Computed values

* Ga2Rh2Y (P4/nmm): r2SCAN meta-GGA imaginary dielectric function ε2 (interband only) at 3 eV 10, imaginary dielectric function ε2 (interband only) at 5 eV 6.1
* Ca2Ag2CsF7 (I4/mmm): r2SCAN meta-GGA average volume per atom 17 Å³/atom
* Sr2CoCuP2 (P-6m2): r2SCAN meta-GGA average QTAIM charge of Sr 1.40 e, average QTAIM charge of Co 0.01 e, average QTAIM charge of Cu -0.07 e, average QTAIM charge of P -1.37 e
* PtIr2Fe (I-4m2): r2SCAN meta-GGA (remark: metallic, and in good metals electrons carry most of the heat) K/G 2.05, vl 5.05 km/s, shear wave velocity 2.75 km/s, average sound velocity 3.06 km/s, Debye temperature 378 K, theoretical minimum κL 1.0 W m-1 K-1
* AlCrSi (Fdd2): r2SCAN meta-GGA compression modulus 167 GPa
* C11H19NO (P-1): r2SCAN+rVV10 mean atoms-in-molecules (AIM) basin volume for C 8.6 Å^3, mean atoms-in-molecules (AIM) basin volume for H 6.8 Å^3, mean atoms-in-molecules (AIM) basin volume for O 17.5 Å^3, mean atoms-in-molecules (AIM) basin volume for N 13.7 Å^3
* Mn2PdPt3 (Pmc21): r2SCAN meta-GGA Mn–Pd nearest-neighbor distance 2.69 Å, Mn–Pt nearest-neighbor distance 2.70 Å
* AgCoY4 (C2/c): r2SCAN meta-GGA N(EF) 0.75 per eV per atom